DFT results

With r2SCAN-D4//ωB97X-D3(BJ), we obtain for ion-pair production in the gas phase (e + HfF(NH2) → HfF⁺ + NH2⁻ + e) (remark: not checked against measurements; the spin-orbit correction may lower a closed shell slightly too much) a thermodynamic threshold (T = 0 K) of 10.86 eV.